{"compound": "Cs2GeF2Cl4(1 0 0) slab", "space_group": "I4/mmm, #139", "system": "7.0 Å thick layer", "method": "r²SCAN+SOC", "remark": "doubtful: it includes the strain energy of another functional's geometry", "E_surf [J/m²]": 0.10}
{"compound": "intermetallic NiCu2Zn3", "space_group": "P-3m1, #164", "method": "r²SCAN", "ΔE_f [eV per atom]": -0.14}
{"compound": "TiSTe", "space_group": "R-3m, #166", "method": "r²SCAN+D3(BJ)", "ΔE_f [eV per atom]": -1.22}
{"compound": "aluminum manganese tungsten oxide (Al2MnWO8)", "space_group": "Cmmm, #65", "system": "Cd_Al, on 1 of 4 sublattice sites", "method": "TASK", "total spin magnetic moment of the cell [μB]": 4.997, "maximum local spin moment [μB]": 3.087}